DFT results

[DFT (PBE)] monoclinic palladium nickel germanide PdNi3Ge4 [No. 6], ε_[100] = -0.8%, uniaxial: longest distance from Ni to its first shell of neighbours = 2.898 Å, mean transverse strain = 0.296 %
[DFT-LDA] tetragonal Mg2SSe [No. 123], ε_[110] = -0.75%, uniaxial: calculated band gap = 2.00 eV
[r2SCAN meta-GGA] monoclinic Zn2Pb3S3Se2 [No. 8]: volume = 27.2 Å³/atom
[HSE06 hybrid DFT] trigonal Hf2N2S [No. 164]: calculated smallest direct gap = 2.977 eV
[revPBE+D3(BJ)] tetragonal AgCu2AuSn2 intermetallic [No. 107], +2% (100) biaxial strain: density of states within about 0.2 eV of the Fermi level = 0.343 states/eV per atom
[DFT (PBEsol)] BVSi2 [R3m], at 4 GPa: density of states within about 0.2 eV of the Fermi level = 0.446 states/eV per atom, mean Fermi velocity = 4.717 10⁵ m/s
[DFT (PBE)] tetragonal neodymium manganese silicide NdMn9Si4 [No. 140]: energy of formation = -0.37 eV/atom
[RPBE] SnGeSi2O8 [Cmm2]: volume = 9.8 Å³/atom